Computed values

According to r²SCAN, orthorhombic lead bismuth niobate (PbBi2Nb2O9) in Cmc21 has a longitudinal e_max of 7.41 C/m², a piezoelectric coefficient d_33 maximized over crystal orientation of 166 pC/N, a maximum piezoelectric strain constant in shear of 390 pC/N, a hydrostatic piezoelectric strain coefficient (magnitude) of 52.1 pC/N, a piezoelectric voltage constant g_33 maximized over crystal orientation of 92.2 mV m/N and a maximum piezoelectric coupling k² for the thickness mode of 53.5 %.
According to r²SCAN+rVV10 and r²SCAN, orthorhombic mercury zinc selenide HgZnSe2 in Pmn21 has a longitudinal e_max of 0.28 C/m², a piezoelectric coefficient d_33 maximized over crystal orientation of 5.8 pC/N, a maximum piezoelectric strain constant in shear of 13.3 pC/N, a hydrostatic piezoelectric strain coefficient (magnitude) of 0.8 pC/N, a piezoelectric voltage constant g_33 maximized over crystal orientation of 39.7 mV m/N and a maximum piezoelectric coupling k² for the thickness mode of 0.6 %.
At the r²SCAN+rVV10 and r²SCAN level, AgCuGa2Te2Se2 in C2 shows a longitudinal e_max of 0.02 C/m², a piezoelectric coefficient d_33 maximized over crystal orientation of 0.4 pC/N, a maximum piezoelectric strain constant in shear of 2.1 pC/N, a hydrostatic piezoelectric strain coefficient (magnitude) of 0.2 pC/N, a piezoelectric voltage constant g_33 maximized over crystal orientation of 3.8 mV m/N and a maximum piezoelectric coupling k² for the thickness mode of 0.0 %.
At the r²SCAN+rVV10 and r²SCAN level, rhombohedral SSb2Se2 in R3m shows a longitudinal e_max of 1.71 C/m², a piezoelectric coefficient d_33 maximized over crystal orientation of 42.1 pC/N, a maximum piezoelectric strain constant in shear of 81.6 pC/N, a hydrostatic piezoelectric strain coefficient (magnitude) of 7.8 pC/N, a piezoelectric voltage constant g_33 maximized over crystal orientation of 64.7 mV m/N and a maximum piezoelectric coupling k² for the thickness mode of 1.9 %.
At the r²SCAN+rVV10 and r²SCAN level, monoclinic SSe2 in C2 shows a longitudinal e_max of 0.55 C/m², a piezoelectric coefficient d_33 maximized over crystal orientation of 67.7 pC/N, a maximum piezoelectric strain constant in shear of 145 pC/N, a hydrostatic piezoelectric strain coefficient (magnitude) of 15.5 pC/N, a piezoelectric voltage constant g_33 maximized over crystal orientation of 576 mV m/N and a maximum piezoelectric coupling k² for the thickness mode of 18.8 %.
According to r²SCAN+U and HSE06, Fe6OF11 in Cm has a longitudinal e_max of 0.20 C/m², a piezoelectric coefficient d_33 maximized over crystal orientation of 2.3 pC/N, a maximum piezoelectric strain constant in shear of 3.3 pC/N, a hydrostatic piezoelectric strain coefficient (magnitude) of 0.3 pC/N, a piezoelectric voltage constant g_33 maximized over crystal orientation of 34.3 mV m/N and a maximum piezoelectric coupling k² for the thickness mode of 0.4 %.
At the r²SCAN level, monoclinic O7ScSi2Y in C2 shows a longitudinal e_max of 0.80 C/m², a piezoelectric coefficient d_33 maximized over crystal orientation of 6.3 pC/N, a maximum piezoelectric strain constant in shear of 13.5 pC/N, a hydrostatic piezoelectric strain coefficient (magnitude) of 2.2 pC/N, a piezoelectric voltage constant g_33 maximized over crystal orientation of 69.2 mV m/N and a maximum piezoelectric coupling k² for the thickness mode of 3.3 %.
According to r²SCAN+U and HSE06, monoclinic aluminum chromium oxide Al3CrO6 in Pc has a longitudinal e_max of 0.50 C/m², a piezoelectric coefficient d_33 maximized over crystal orientation of 1.4 pC/N, a maximum piezoelectric strain constant in shear of 2.3 pC/N, a hydrostatic piezoelectric strain coefficient (magnitude) of 1.2 pC/N, a piezoelectric voltage constant g_33 maximized over crystal orientation of 15.8 mV m/N and a maximum piezoelectric coupling k² for the thickness mode of 0.6 %.